Compound; Symmetry; Functional; Remark; Formation energy [eV per atom]
MoPtS3Se; Pm; r2SCAN+D3(BJ); -; -0.3
HfAl4GeSi2O14; Cm; WC; doubtful: it includes the strain energy of another functional's geometry; -2.8
Ag5LiF6; P-3m1; PBE; -; -1.3
CdCoTi2O6; Pmc21; PBE+U; -; -2.6
HfAl2BaO6; P4/mmm; PBEsol; doubtful: it includes the strain energy of another functional's geometry; -2.9
ReTaW2S8; P-6m2; PET-OMat-S (machine-learned potential); doubtful: it includes the strain energy of another functional's geometry; -0.7
SnSi3O8; P3m1; LDA; -; -2.5
Zn4S3Se; Imm2; rev-vdW-DF2; -; -0.5
Pb2HfTiO6; P4/mmm; PBEsol; -; -2.5
Al2ScY3N6; Pmmm; r2SCAN; -; -1.5
VGaLiS4; Imma; PBE; doubtful: it includes the strain energy of another functional's geometry; -0.9
TiZrSi2; Pmmn; LDA; -; -0.6